Relaxed structures from a DFT study of Si3Ge (P-4m2) with Sn on 0.521% of the Si sites (1.9×10²⁰ cm⁻³); ordered alloy, periodic array of neutral dopants, site beside 2 Si and 2 Ge, at the undoped r2SCAN lattice

They can include metastable forms, forms that only their symmetry keeps from distorting, and reference structures, such as a clean host or a free molecule. Many lattices were held, and may come from another functional.

A doped cell (64 Ge, 191 Si and 1 Sn atoms), relaxed in r2SCAN on the undoped crystal's lattice:
256
Lattice="0 15.5421 10.9852 15.5421 0 -10.9852 0 15.5421 -10.9852" pbc="T T T"
Si 13.572 15.522 -17.848
Ge 11.656 11.657 -16.478
Ge 11.637 15.526 -16.452
Si 11.654 9.714 -15.078
Si 7.771 13.597 -15.072
Si 11.647 13.587 -15.059
Si 7.77 17.485 -15.075
Si 11.652 17.485 -15.069
Si 11.647 21.382 -15.059
Si 9.713 9.714 -13.731
Si 13.598 9.718 -13.734
Si 9.709 13.591 -13.722
Si 13.599 13.599 -13.73
Si 9.71 17.485 -13.727
Si 13.597 17.485 -13.729
Si 13.599 21.371 -13.73
Si 13.598 7.777 -12.39
Si 9.71 11.652 -12.382
Si 13.601 11.658 -12.386
Si 5.829 15.542 -12.389
Si 9.713 15.539 -12.387
Si 13.599 15.541 -12.386
Si 9.713 19.431 -12.387
Si 13.599 19.428 -12.386
Si 13.601 23.311 -12.386
Ge 11.655 3.889 -10.984
Ge 7.773 7.772 -10.982
Ge 11.656 7.773 -10.987
Ge 7.769 11.655 -10.982
Ge 11.657 11.656 -10.985
Ge 3.887 15.538 -10.984
Ge 7.771 15.543 -10.985
Ge 11.656 15.542 -10.985
Ge 7.771 19.427 -10.985
Ge 11.656 19.428 -10.985
Ge 11.657 23.313 -10.985
Si 7.771 5.828 -9.583
Si 11.652 5.832 -9.583
Si 3.885 9.714 -9.583
Si 7.771 9.714 -9.583
Si 11.657 9.714 -9.583
Si 3.89 13.596 -9.583
Si 7.771 13.6 -9.583
Si 11.656 13.599 -9.583
Sn 0 17.485 -9.583
Si 3.938 17.485 -9.582
Si 7.792 17.485 -9.582
Si 11.665 17.485 -9.583
Si 3.89 21.374 -9.583
Si 7.771 21.37 -9.583
Si 11.656 21.371 -9.583
Si 7.771 25.256 -9.583
Si 11.657 25.256 -9.583
Si 11.652 29.138 -9.583
Si 5.828 5.829 -8.24
Si 9.711 5.829 -8.237
Si 13.594 5.829 -8.241
Si 1.943 9.712 -8.239
Si 5.83 9.716 -8.242
Si 9.712 9.712 -8.242
Si 13.6 9.715 -8.239
Si 1.948 13.598 -8.241
Si 5.831 13.599 -8.237
Si 9.714 13.599 -8.24
Si 13.599 13.6 -8.24
Si 5.864 17.485 -8.235
Si 9.727 17.485 -8.241
Si 13.603 17.485 -8.239
Si 5.831 21.371 -8.237
Si 9.714 21.371 -8.24
Si 13.599 21.37 -8.24
Si 9.712 25.258 -8.242
Si 13.6 25.254 -8.239
Si 13.594 29.14 -8.241
Si 13.451 1.943 -8.14
Si 2.091 17.485 -8.141
Si 9.707 3.888 -6.892
Si 13.572 3.906 -6.863
Si 5.833 7.775 -6.902
Si 9.713 7.772 -6.895
Si 13.599 7.771 -6.895
Si 1.943 11.656 -6.895
Si 5.829 11.656 -6.895
Si 9.709 11.653 -6.902
Si 13.597 11.657 -6.896
Si 1.97 15.522 -6.863
Si 5.835 15.539 -6.892
Si 9.717 15.543 -6.897
Si 13.599 15.542 -6.897
Si 1.97 19.448 -6.863
Si 5.835 19.43 -6.892
Si 9.717 19.427 -6.897
Si 13.599 19.428 -6.897
Si 5.829 23.314 -6.895
Si 9.709 23.317 -6.902
Si 13.597 23.313 -6.896
Si 9.713 27.198 -6.895
Si 13.599 27.199 -6.895
Ge 3.885 3.887 -5.493
Ge 7.765 3.888 -5.49
Ge 11.637 3.902 -5.467
Ge 3.893 7.777 -5.502
Ge 7.771 7.772 -5.493
Ge 11.656 7.771 -5.492
Ge 0 11.657 -5.493
Ge 3.886 11.657 -5.492
Ge 7.771 11.656 -5.493
Ge 11.649 11.65 -5.502
Ge 0 15.546 -5.492
Ge 3.905 15.526 -5.467
Ge 7.777 15.54 -5.49
Ge 11.657 15.54 -5.493
Ge 0 19.424 -5.492
Ge 3.905 19.444 -5.467
Ge 7.777 19.43 -5.49
Ge 11.657 19.429 -5.493
Ge 3.886 23.313 -5.492
Ge 7.771 23.314 -5.493
Ge 11.649 23.319 -5.502
Ge 7.771 27.198 -5.493
Si 3.887 1.943 -4.092
Si 0 5.831 -4.095
Si 3.896 5.839 -4.105
Si 7.771 5.831 -4.087
Si 0 9.714 -4.091
Si 3.888 9.714 -4.092
Si 7.771 9.714 -4.09
Si 11.654 9.714 -4.092
Si 0 13.6 -4.091
Si 3.895 13.587 -4.074
Si 7.771 13.597 -4.087
Si 11.646 13.589 -4.105
Si 0 17.485 -4.084
Si 3.89 17.485 -4.083
Si 7.772 17.485 -4.09
Si 11.655 17.485 -4.092
Si 0 21.37 -4.091
Si 3.895 21.382 -4.074
Si 7.771 21.373 -4.087
Si 11.646 21.381 -4.105
Si 0 25.255 -4.091
Si 3.888 25.256 -4.092
Si 7.771 25.256 -4.09
Si 3.896 29.131 -4.105
Si 1.958 5.846 -2.769
Si 13.584 13.581 -2.769
Si 13.6 17.485 -2.752
Si 13.584 21.389 -2.769
Si 5.829 1.943 -2.747
Si 5.828 5.83 -2.748
Si 9.709 5.836 -2.737
Si 1.944 9.718 -2.749
Si 5.829 9.714 -2.746
Si 9.713 9.714 -2.746
Si 13.598 9.709 -2.749
Si 1.943 13.599 -2.745
Si 5.833 13.592 -2.737
Si 9.714 13.598 -2.748
Si 1.945 17.485 -2.743
Si 5.832 17.485 -2.742
Si 9.714 17.485 -2.747
Si 1.943 21.371 -2.745
Si 5.833 21.378 -2.737
Si 9.714 21.372 -2.748
Si 1.944 25.251 -2.749
Si 5.829 25.256 -2.746
Si 5.828 29.14 -2.748
Si 1.965 3.909 -1.435
Si 5.829 3.886 -1.404
Si 1.945 7.777 -1.405
Si 5.829 7.771 -1.403
Si 9.71 7.776 -1.397
Si 1.942 11.658 -1.401
Si 5.832 11.652 -1.397
Si 9.713 11.656 -1.403
Si 13.598 11.65 -1.405
Si 1.943 15.541 -1.401
Si 5.829 15.539 -1.401
Si 9.714 15.542 -1.404
Si 13.577 15.519 -1.435
Si 1.943 19.428 -1.401
Si 5.829 19.431 -1.401
Si 9.714 19.428 -1.404
Si 13.577 19.451 -1.435
Si 1.942 23.311 -1.401
Si 5.832 23.318 -1.397
Si 9.713 23.313 -1.403
Si 1.945 27.193 -1.405
Si 5.829 27.199 -1.403
Ge 0 4.026 -0.101
Ge 3.887 3.889 0.001
Ge 0 7.804 -0.002
Ge 3.886 7.773 -0.002
Ge 7.769 7.772 0.003
Ge 0 11.668 0.002
Ge 3.885 11.656 0
Ge 7.773 11.655 0.003
Ge 11.656 11.655 -0.002
Ge 0 15.545 0
Ge 3.886 15.542 0.001
Ge 7.771 15.543 0.001
Ge 11.655 15.538 0.001
Ge 0 19.425 0
Ge 3.886 19.428 0.001
Ge 7.771 19.427 0.001
Ge 0 23.302 0.002
Ge 3.885 23.313 0
Ge 0 27.166 -0.002
Ge 3.886 27.197 -0.002
Si 0 5.871 1.401
Si 0 9.733 1.404
Si 3.885 9.714 1.403
Si 0 13.606 1.403
Si 3.886 13.599 1.402
Si 7.771 13.6 1.402
Si 0 17.485 1.402
Si 3.877 17.485 1.402
Si 7.75 17.485 1.403
Si 11.604 17.485 1.403
Si 0 21.363 1.403
Si 3.886 21.371 1.402
Si 0 25.237 1.404
Si 0 29.099 1.401
Si 1.948 5.829 2.744
Si 1.943 9.715 2.746
Si 5.83 9.712 2.743
Si 1.943 13.6 2.746
Si 5.828 13.599 2.745
Si 9.711 13.599 2.748
Si 1.939 17.485 2.746
Si 5.815 17.485 2.744
Si 1.943 21.37 2.746
Si 9.678 17.485 2.751
Si 1.943 7.771 4.09
Si 1.945 11.657 4.089
Si 5.833 11.653 4.084
Si 1.943 15.542 4.089
Si 5.825 15.543 4.088
Si 9.707 15.539 4.094
Si 1.943 19.428 4.089
Si 5.825 19.427 4.088
Si 1.945 23.313 4.089
Ge 0 7.771 5.492
Ge 0 11.655 5.489
Ge 3.893 11.65 5.483
Ge 0 15.541 5.49
Ge 3.885 15.54 5.492
Ge 7.765 15.54 5.495
Ge 0 19.429 5.49
Ge 0 23.315 5.489
Si 0 13.597 6.89
Si 0 17.485 6.889
Si 1.958 13.581 8.216
Si 1.942 17.485 8.233
Si 1.965 15.519 9.55
Ge 0 15.402 10.884

A doped cell (64 Ge, 191 Si and 1 Sn atoms), relaxed in r2SCAN on the undoped crystal's lattice:
256
Lattice="0 15.5421 10.9852 15.5421 0 -10.9852 0 15.5421 -10.9852" pbc="T T T"
Si 15.537 13.597 -20.565
Si 13.597 15.537 -17.883
Ge 11.655 11.656 -16.477
Ge 15.54 11.65 -16.475
Ge 11.656 15.542 -16.477
Ge 15.518 15.517 -16.445
Ge 15.518 19.453 -16.445
Si 11.656 9.714 -15.075
Si 15.54 9.709 -15.073
Si 7.776 13.591 -15.085
Si 11.656 13.598 -15.074
Si 15.527 13.58 -15.05
Si 7.775 17.485 -15.08
Si 11.657 17.485 -15.075
Si 11.656 21.371 -15.074
Si 15.527 21.39 -15.05
Si 15.54 25.261 -15.073
Si 9.714 9.714 -13.732
Si 13.597 9.714 -13.729
Si 9.713 13.597 -13.734
Si 13.589 13.589 -13.717
Si 9.715 17.485 -13.732
Si 13.598 17.485 -13.73
Si 13.589 21.381 -13.717
Si 13.598 7.771 -12.389
Si 9.714 11.656 -12.388
Si 13.591 11.651 -12.378
Si 5.848 15.527 -12.413
Si 9.719 15.54 -12.39
Si 13.599 15.541 -12.387
Si 9.719 19.43 -12.39
Si 13.599 19.429 -12.387
Si 13.591 23.318 -12.378
Ge 15.517 3.91 -11.019
Ge 7.776 7.775 -10.979
Ge 11.656 7.772 -10.986
Ge 3.886 11.656 -10.986
Ge 7.772 11.655 -10.986
Ge 11.651 11.653 -10.979
Ge 15.539 11.657 -10.985
Ge 3.911 15.518 -11.019
Ge 7.777 15.54 -10.988
Ge 11.659 15.543 -10.983
Ge 7.777 19.43 -10.988
Ge 11.659 19.427 -10.983
Ge 11.651 23.317 -10.979
Ge 15.539 23.313 -10.985
Si 15.396 1.943 -9.682
Si 4.032 17.485 -9.682
Si 11.62 1.943 -9.585
Si 7.771 5.828 -9.582
Si 11.654 5.829 -9.584
Si 15.537 5.831 -9.58
Si 3.885 9.712 -9.582
Si 7.773 9.716 -9.579
Si 11.655 9.712 -9.579
Si 3.89 13.597 -9.58
Si 7.774 13.598 -9.584
Si 11.657 13.599 -9.582
Si 7.808 17.485 -9.585
Si 11.67 17.485 -9.58
Si 3.89 21.373 -9.58
Si 7.774 21.371 -9.584
Si 11.657 21.371 -9.582
Si 7.773 25.254 -9.579
Si 11.655 25.258 -9.579
Si 11.654 29.14 -9.584
Si 13.549 1.943 -8.241
Si 5.828 5.828 -8.239
Si 9.713 5.828 -8.239
Si 13.595 5.833 -8.239
Si 5.828 9.713 -8.239
Si 9.714 9.714 -8.239
Si 13.6 9.714 -8.239
Si 1.943 13.549 -8.237
Si 5.833 13.595 -8.239
Si 9.714 13.6 -8.239
Si 13.599 13.599 -8.239
Sn 1.943 17.485 -8.239
Si 5.878 17.485 -8.241
Si 9.736 17.485 -8.238
Si 13.608 17.485 -8.238
Si 5.833 21.375 -8.239
Si 9.714 21.37 -8.239
Si 13.599 21.371 -8.239
Si 9.714 25.256 -8.239
Si 13.6 25.255 -8.239
Si 13.595 29.137 -8.239
Si 9.712 3.885 -6.896
Si 13.597 3.89 -6.898
Si 5.828 7.771 -6.896
Si 9.716 7.773 -6.898
Si 13.598 7.774 -6.894
Si 1.943 11.62 -6.892
Si 5.829 11.654 -6.894
Si 9.712 11.655 -6.898
Si 13.599 11.657 -6.896
Si 5.831 15.537 -6.898
Si 9.716 15.542 -6.896
Si 13.6 15.542 -6.896
Si 5.831 19.432 -6.898
Si 9.716 19.427 -6.896
Si 13.6 19.428 -6.896
Si 5.829 23.316 -6.894
Si 9.712 23.315 -6.898
Si 13.599 23.313 -6.896
Si 9.716 27.197 -6.898
Si 13.598 27.196 -6.894
Si 1.943 15.396 -6.796
Si 1.943 19.574 -6.796
Ge 3.886 3.886 -5.493
Ge 7.771 3.889 -5.493
Ge 11.656 3.886 -5.492
Ge 3.885 7.769 -5.495
Ge 7.775 7.776 -5.499
Ge 11.655 7.772 -5.492
Ge 15.54 7.777 -5.49
Ge 3.888 11.65 -5.49
Ge 7.772 11.656 -5.492
Ge 11.653 11.651 -5.499
Ge 3.91 15.517 -5.459
Ge 7.772 15.542 -5.492
Ge 11.657 15.539 -5.493
Ge 7.772 19.428 -5.492
Ge 11.657 19.431 -5.493
Ge 3.91 19.453 -5.459
Ge 3.888 23.319 -5.49
Ge 7.772 23.314 -5.492
Ge 11.653 23.319 -5.499
Ge 7.775 27.193 -5.499
Si 3.887 1.943 -4.092
Si -0.001 5.829 -4.091
Si 3.887 5.829 -4.091
Si 7.776 5.837 -4.099
Si 3.888 9.709 -4.087
Si 7.772 9.714 -4.09
Si 11.656 9.714 -4.09
Si 3.9 13.58 -4.065
Si 7.771 13.598 -4.089
Si 11.651 13.591 -4.099
Si 0.002 17.485 -4.086
Si 3.884 17.485 -4.086
Si 7.771 17.485 -4.09
Si 11.653 17.485 -4.095
Si 15.54 17.485 -4.092
Si 3.9 21.39 -4.065
Si 7.771 21.371 -4.089
Si 11.651 21.379 -4.099
Si 3.888 25.261 -4.087
Si 7.772 25.256 -4.09
Si 3.887 29.141 -4.091
Si 5.833 1.943 -2.754
Si 5.839 5.839 -2.761
Si 13.589 13.589 -2.761
Si 13.595 17.485 -2.754
Si 13.589 21.381 -2.761
Si 5.839 29.131 -2.761
Si 1.943 5.829 -2.748
Si 9.713 5.831 -2.749
Si 1.943 9.713 -2.746
Si 5.831 9.714 -2.744
Si 9.714 9.714 -2.746
Si 13.597 9.713 -2.744
Si 1.943 13.595 -2.739
Si 5.839 13.589 -2.732
Si 9.714 13.597 -2.749
Si 1.943 17.485 -2.741
Si 5.829 17.485 -2.745
Si 9.713 17.485 -2.746
Si 1.943 21.375 -2.739
Si 5.839 21.381 -2.732
Si 9.714 21.373 -2.749
Si 1.943 25.257 -2.746
Si 5.831 25.255 -2.744
Si 1.943 3.884 -1.406
Si 5.848 3.9 -1.428
Si 1.943 7.771 -1.403
Si 5.829 7.771 -1.404
Si 9.714 7.772 -1.403
Si 1.943 11.653 -1.398
Si 5.837 11.651 -1.393
Si 9.714 11.656 -1.403
Si 13.598 11.656 -1.404
Si 1.943 15.54 -1.4
Si 5.829 15.541 -1.402
Si 9.709 15.54 -1.405
Si 13.58 15.527 -1.428
Si 1.943 19.429 -1.4
Si 5.829 19.429 -1.402
Si 9.709 19.43 -1.405
Si 13.58 19.442 -1.428
Si 1.943 23.317 -1.398
Si 5.837 23.318 -1.393
Si 9.714 23.314 -1.403
Si 1.943 27.199 -1.403
Si 5.829 27.199 -1.404
Ge 3.911 3.91 -0.033
Ge 0 7.772 0
Ge 3.886 7.772 0
Ge 7.772 7.772 -0.001
Ge 3.889 11.657 0.001
Ge 7.776 11.653 0.007
Ge 11.656 11.655 -0.001
Ge -0.001 15.542 0.001
Ge 3.886 15.542 0.001
Ge 7.769 15.543 0.002
Ge 11.65 15.54 -0.003
Ge 15.517 15.518 -0.033
Ge -0.001 19.428 0.001
Ge 3.886 19.428 0.001
Ge 7.769 19.427 0.002
Ge 11.65 19.43 -0.003
Ge 3.889 23.313 0.001
Ge 0 27.198 0
Si 0 9.716 1.403
Si 3.885 9.716 1.403
Si 0 13.6 1.403
Si 3.886 13.6 1.403
Si 7.771 13.599 1.403
Si 0.004 17.485 1.403
Si 3.881 17.485 1.403
Si 7.757 17.485 1.405
Si 0 21.37 1.403
Si 3.886 21.37 1.403
Si 0 25.254 1.403
Si 1.943 5.878 2.748
Si 1.943 9.736 2.746
Si 5.828 9.714 2.746
Si 1.943 13.608 2.746
Si 5.828 13.599 2.746
Si 9.713 13.6 2.746
Si 1.943 17.485 2.746
Si 5.819 17.485 2.747
Si 9.692 17.485 2.747
Si 1.943 21.361 2.746
Si 1.943 25.234 2.746
Si 1.943 7.808 4.093
Si 1.943 11.67 4.088
Si 5.828 11.657 4.089
Si 1.943 15.546 4.09
Si 5.828 15.542 4.089
Si 9.712 15.542 4.09
Si 1.943 19.423 4.09
Si 5.828 19.428 4.089
Si 1.943 23.299 4.088
Ge 0.001 11.659 5.491
Ge 3.885 11.659 5.491
Ge 0 15.542 5.492
Ge 3.886 15.542 5.492
Ge 7.771 15.539 5.492
Ge 0 19.428 5.492
Ge 0.001 23.311 5.491
Si -0.001 13.599 6.894
Si 1.943 13.598 8.238
Si 1.943 17.485 8.234
Si 1.943 15.544 9.579
